Computed values

compound  symmetry  case  method  remark  result
ferromagnetic Ni(111) slab with one Mg-for-Ni substitution 4.0 Å below the surface  -  -  rev-vdW-DF2  -  perpendicular height of magnesium measured from the outermost atoms of the clean surface -3.97 Å; Mg displacement from the ideal lattice site 0.04 Å; shortest Mg–Ni distance 2.50 Å; AIM atomic charge q_Mg 1.50 e; change in slab magnetic moment -1.9 Bohr magnetons; largest atomic displacement in the host lattice 0.09 Å
a Ge dangling bond (backed by two Ge and one O) near the interface of SiO2 on Ge(001)  -  0.6 Å into the Ge from interface 1, total charge 0, reaction: Ge• + HCl → Ge-Cl + H  r2SCAN + transition-state theory with a kT/h prefactor  one path at one site in one model; a route with other bond changes is lower; the released atom ends up bonded, not free; an end point may not be fully relaxed; may include a change elsewhere in the stack; more than one step, with one saddle converged; not checked against measurements  common logarithm of the zero-point-corrected back-reaction rate in s⁻¹ at 125 °C 5.8; common logarithm of the zero-point-corrected back-reaction rate in s⁻¹ at 400 °C 8.9
H/Si(100)-(2×1) at 1 ML coverage (one H on each dimerized Si)  -  band of the C-C stretch of CH2 bonded to C and Si (mixed with the rock of CH3 bonded to C; C-C stretch of CH3 bonded to C; one mode per cell) at the reacting site after the step Si-H* + Si(nPr)(OMe)3 → Si-Si(nPr)(OMe)2* + MeOH, 1.2 nm² per periodic cell  PBEsol  the product may have lower forms  harmonic frequency 887 cm^-1
WF6 adsorbed on bare IrO2(110)  -  coverage 0.83 per nm², intact  r2SCAN+rVV10  this method missed its lab check; partly dissociated, with a bond stretched by over 18%; the thin slab distorts  binding energy to the surface (negative if bound) -1.93 eV
the reaction 5 Ti(C6H6)2(g) + 3/2 Si3H8(g) → Ti5Si3(s) + 10 C6H6(g) + 3 H2(g) + 3/2 SiH4(g)  -  -  optB88-vdW//rev-vdW-DF2  this method missed its lab check, putting depositions too far uphill  reaction energy from total electronic energies -6.37 eV; reaction Gibbs energy at 200 °C with all gaseous species at partial pressures of 1 bar -10.98 eV; reaction Gibbs energy at 300 °C with all gaseous species at partial pressures of 1 bar -11.93 eV; reaction Gibbs energy at 400 °C with all gaseous species at partial pressures of 1 bar -12.86 eV
cubic gallium arsenide GaAs  F-43m  substitutional Ge on the Ga site at the As-core undissociated 60° dislocation, Burgers vector 1/2⟨110⟩, line along ⟨110⟩, glide plane (111), core structure: glide set, with a 5/7 ring and a single period, one defect per 16.0 Å of line  HSE06 on r2SCAN geometries  the same calculation in r2SCAN missed its lab check in Si; includes the potential of a charged line, which depends on the cell  defect–dislocation binding energy for q = +1, positive for attraction 0.46 eV
monoclinic (P21/c) Hf0.25Zr0.75O2 with Ga on 6.25% of the cation sites and compensating vacancies on 1.56% of the O sites  -  stress-free, one quasi-random Zr23Hf7Ga2O63 cell  HSE06  not checked against measurements  calculated bandgap energy (counting any defect levels) 5.36 eV
gaseous Si(NC4H8)  -  name: (pyrrolidino)silicon  binary-encounter-Bethe (BEB) theory on G0W0 levels//ωB97X-D3(BJ)  not checked against measurements  total electron impact ionisation cross-section at 50 eV 16.7 Å²; total electron impact ionisation cross-section at 70 eV 17.2 Å²; total electron impact ionisation cross-section at 100 eV 16.4 Å²; total electron impact ionisation cross-section at 200 eV 12.7 Å²; total electron impact ionisation cross-section at 500 eV 7.27 Å²; total electron impact ionisation cross-section at 1000 eV 4.37 Å²
amorphous phase of Nb2O5  -  reaction Nb-O + CH3OH → Nb-OCH3 + H-O of one molecule with one Nb-O bond, for one representative 2.15 Å Nb–O bond, attacked Nb coordinated by 6 O, leaving O by 3 Nb, at 118° and 131° to the breaking bond  r2SCAN+rVV10  a learned potential made the glass; other bonds change too; the attacked bond doesn't fully break  ZPE of the transition state minus that of the free gas and the empty glass 0.08 eV; ZPE correction to the reaction energy (from the gas-phase molecule and pristine glass) 0.12 eV
polar orthorhombic (Pca21) ZrO2 with S on 6.25% of the anion sites  -  stress-free, Zr32O60S4 cell, uniform polarization reversal with the polar and spacer layers swapping roles  r2SCAN+rVV10  -  VTS per cation 36.48 Å3; calculated bandgap energy (at the transition state) 2.75 eV
Sn atom dissolved interstitially in amorphous Ta3N5  -  electron chemical potential at midgap  PBEsol on r2SCAN geometries  not checked against measurements; a learned potential made the glass  equilibrium charge state 4 e
H/Ge(100)-(2×1) with H-Ge-Ge-H dimers  -  etch step (*Ge)GeH3 + *Ge-H → *Ge + *Ge + GeH4(g) (GeH4 leaving, with a neighbour's H; once the site has reacted with 2 H2), A_cell = 1.28 nm²  rev-vdW-DF2//r2SCAN+rVV10  r2SCAN+rVV10 missed its lab check on barriers  energy barrier 1.16 eV; effective activation energy Ea,eff (largest rise from any state to any subsequent state, desorption included) 1.16 eV
tetragonal NbAl3 intermetallic  I4/mmm  D022 structure, uniaxial tension along [001] at a constant hydrostatic tension of 2 GPa, all other stress components relaxed, stress and strain measured from the hydrostatic state  r²SCAN  -  ε_trans along [100] at ε_axial = +15% -1.0 %
indium zinc oxide (amorphous, 1 In per 2 Zn)  -  Zn atom (neighbours O at 1.94, 1.97 and 1.98 Å; H at 1.66 Å; nearest metal Zn at 2.86 Å; 1.66 Å from the defect) at an O vacancy holding one H (charge -1; as H on metal; the missing O was bonded to 2 In and 2 Zn; nearest metals Zn at 1.9 Å, In at 2.1 Å, Zn at 2.4 Å, In at 2.5 Å and Zn at 2.9 Å)  r²SCAN  such values missed their lab check; a learned potential made the glass; it may ionize in a larger cell; metals trap two of the electrons, and in HSE06 such forms are almost never as stable as charge +1; includes a lasting rearrangement of the glass  ⁶⁷Zn NQCC (C_Q) -12.2 MHz; EFG tensor asymmetry 0.69
rutile SnO2  P42/mnm  Ag_{Sn}, charge 0, spin 1/2, about C2h symmetry, nucleus: Sn with 6 O at 2.06 to 2.07 Å, 5.73 Å from the atom with the most spin, mean of 4 alike  r2SCAN on HSE06 geometries  the isotropic part lacks core polarization  a_iso(¹¹⁹Sn) 10.5 MHz; axial component b of the tin-119 hyperfine tensor (A∥ = A_iso + 2b) -0.12 MHz
fluorinated monoclinic HfO2(001), with 7.6 bridging F per nm²  -  Cl atom (bonded to B; one of 2 alike) of intact adsorbed BCl3, coverage 0.95 per nm²  HSE06 ΔSCF on r2SCAN+rVV10 geometries  its lab check passed, but had no case like this; one of several forms of this termination; the surface is metastable, as it has a lower form; partly dissociated, with a bond stretched by over 18%  Cl 2p3/2 binding energy (referenced to the vacuum level of the adsorbate-free surface, calibrated to one measured line) 204.33 eV
TaN  P-62m  Ru migration by the vacancy mechanism, on Ta's site, paired with a vacancy of Ta  optB86b-vdW on r2SCAN geometries  not checked against measurements; may not be converged with the cell's size  binding energy of the solute–vacancy pair (positive values mean binding) -0.02 eV
reaction Hdmap* → dmap* + H* on Al-terminated Ni2Al3(10-11)  -  Hdmap: 1-dimethylamino-2-propanol, dmap: 1-dimethylamino-2-propoxide  harmonic transition-state theory on RPBE//rev-vdW-DF2  -  log10 kf(200 °C) in s⁻¹ 11.6; log10 kf(300 °C) in s⁻¹ 11.8; log10 kf(400 °C) in s⁻¹ 12.0; log10 of the reverse rate constant in s⁻¹ at 300 °C, per site at unit coverages -3.2; log10 of the reactive sticking probability at 300 °C -6.0
Rh(CH2CHCH2)3 + H → Rh(CH2CHCH2)2 + CH3CHCH2 reaction with all species adsorbed on Rh(100)  -  -  RPBE//rev-vdW-DF2  this method puts whole depositions too far uphill; a bond is so stretched that an adsorbate may be little more than its pieces  energy change of the surface reaction, each species adsorbed on its own -0.59 eV
Ni(CH2CHCH2)Cp adsorbed on Al/Ni-terminated NiAl(110) precovered with 2.1 CH3CH(CH2)CH3 per nm²  -  slab cell with a surface area of 0.94 nm²  rev-vdW-DF2  -  net QTAIM charge on the adsorbate -0.03 e; work function shift upon adsorption -0.34 eV; maximum harmonic vibrational wavenumber of the adsorbate 3151 cm^-1
amorphous In-Ga-Zn oxide (In:Ga:Zn = 5:1:3)  -  defect-free  HSE06 on r2SCAN geometries  such values missed their lab check; a learned potential made the glass  mean absolute ¹⁷O quadrupolar coupling constant C_Q averaged over 6 quenched samples 3.15 MHz; smallest site-averaged ¹⁷O C_Q magnitude among 6 quenched models 2.93 MHz; average magnitude of the ¹⁷O quadrupole coupling constant C_Q, highest of 6 melt-quenched structures 3.26 MHz; 1σ of the mean absolute ¹⁷O C_Q over 6 quenched samples 0.13 MHz; mean size of the quadrupole coupling C_Q of ⁶⁷Zn, mean over 6 quenched samples 21.1 MHz; mean size of the quadrupole coupling C_Q of ⁶⁷Zn, lowest of 6 quenched samples 19.9 MHz
low-cristobalite SiO2(101) (single-silanol coverage: 4.9 nm⁻²)  -  band of the C-H stretch of CH bonded to two C and Ir (4 modes per cell) at the reacting site after the step O-H* + Ir(MeCp)(chd) → O-Ir(chd)* + MeCpH (chd = 1,3-cyclohexadiene), 1.6 nm² per periodic cell  r2SCAN+rVV10  not checked against measurements; the product may have lower forms  per-cell infrared absorption intensity for light polarized normal to the surface 6.9 km/mol
cubic Y2O3  -  Hf_{Y}-H_{i} associate, charge -1, spin 1/2, on the Y site with 6 O at a mean 2.28 Å, about C1 symmetry, nucleus: Y with 6 O at 2.27 to 2.36 Å, 3.81 Å from the atom with the most spin  PBEsol on HSE06 geometries  -  ∫(ρ↑ − ρ↓) dV over the atom's Voronoi cell 0.127 electrons
5-ML MoSe2 with AbA/BcB/AbA/CaC/AbA interlayer registry  -  stacking listed bottom to top, anions in uppercase  rev-vdW-DF2 with spin-orbit coupling  not checked against measurements  CBM energy at 0.56 of the distance from Γ to K, referenced to the top-surface vacuum level -4.323 eV; layer-resolved CBM weight (layer 1, numbered bottom to top) 4 %; layer-resolved CBM weight (layer 2, numbered bottom to top) 12 %; layer-resolved CBM weight (layer 3, numbered bottom to top) 30 %; layer-resolved CBM weight (layer 4, numbered bottom to top) 40 %; layer-resolved CBM weight (layer 5, numbered bottom to top) 14 %
amorphous indium gallium zinc oxide with an atomic ratio of In:Ga:Zn = 1:1:2  -  In atom (bonded to 4 O at 2.06 to 2.16 Å), melt-quench model no. 8, without defects  r2SCAN with semicore states  such values missed their lab check, which had only other elements; a learned potential made the glass  indium-115 quadrupolar coupling C_Q -283 MHz
tetragonal Ru2Al3 intermetallic  I4/mmm  neutral V_{Ru}  RPBE on r2SCAN geometries  not checked against measurements  formation energy referenced to bulk Ru 2.33 eV
monoclinic ZrO2  P21/c  Ca_{Zr}-Ta_{Zr} associate, charge 0, spin 1/2, about C1 symmetry, nucleus: Ta with 7 O at 1.85 to 2.27 Å, part of the defect, 4.4 Å from the atom with the most spin  DD-PBE0 on HSE06 geometries  transition-metal guests' couplings missed their lab check; this charge is never the stable one; the PAW potential made test molecules' isotropic parts too large; the isotropic part lacks core polarization  isotropic hyperfine interaction parameter for tantalum-181 -0.03 MHz
amorphous indium gallium zinc oxide with an atomic ratio of In:Ga:Zn = 5:1:6  -  90 O atoms, melt-quench model no. 5, without defects  r²SCAN  not checked against measurements; a learned potential made the glass  mean O 1s core-level binding-energy shift for the 11 sites with 1 In, 1 Ga and 2 Zn nearest neighbors (initial state, relative to the mean of all O sites) 0.30 eV; initial-state contribution to the oxygen 1s binding-energy shift, averaged over the 3 sites bonded to 1 indium and 2 zinc atoms and referenced to the average of all oxygen sites -0.39 eV; initial-state contribution to the oxygen 1s binding-energy shift, averaged over the 12 sites bonded to 1 indium and 3 zinc atoms and referenced to the average of all oxygen sites -0.01 eV; initial-state ΔBE(O 1s), avg. of the 3 atoms bonded to 4 Zn vs. avg. of all O 0.20 eV
H diffusion along the coincidence interface of Cu(111) with β-Si3N4(0001)  -  matched at 9:1 surface cells, rotated by 0°, Si3N4 strained by -0.3% and -0.3%  RPBE  the same calculation in r2SCAN missed its lab check; an idealized interface  energy difference between substitutional H and the most stable state of H there 0.42 eV; excess energy of H on an interstitial site over the most favorable H configuration there 0.00 eV
O dangling bond (backed by two Al) with F in place of the O near the interface of amorphous Al2O3 on monolayer WSe2  -  depth in a-Al2O3 = 1.5 Å, relative to interface 1  r2SCAN+rVV10  one site in one model; shallow levels aren't counted  stable charge state q for all Fermi levels in the gap of the WSe2 monolayer 0.00 e
cubic ordered Ga0.75Al0.25P  P-43m  Ni_{i}, ordered alloy  HSE06  a lower state may be missing; this method missed its lab check on levels  ZPL energy for electron capture by the +1 charge state 1.29 eV; reorganisation energy λ for electron capture by a centre of charge +1 0.19 eV; average phonon energy ⟨ħω⟩ for electron trapping at a defect of charge +1 27 meV; lower bound on the Huang–Rhys factor S for electron capture in charge state +1 7.1; classical electron capture barrier for charge state +1 1.54 eV; emission peak energy for radiative electron capture in charge state +1 1.09 eV
breaking of the Si-N bond of the SiN_x model cluster Si(NHSiH3)F2-NHSiH3 by the H3PO4/H3O⁺ pair in water  -  associative reaction path, 1 M etchant as a preformed complex, 3 added explicit waters  r2SCAN-D4/SMD//B3LYP-D4  this method missed its lab check  ΔGRC relative to isolated reactants (T = 25 °C) 28.7 kJ mol⁻¹; ΔG‡(TS1) vs. separated reactants (Si–O formation, 25 °C) 51.9 kJ mol⁻¹; Gibbs free energy of the first intermediate (adduct) relative to the separated reactants at 25 °C 11.9 kJ mol⁻¹; relative Gibbs energy of the adduct INT2 (25 °C, separated reactants as zero) -4.2 kJ mol⁻¹; relative Gibbs energy of the post-reaction complex (25 °C, separated reactants as zero) -43.2 kJ mol⁻¹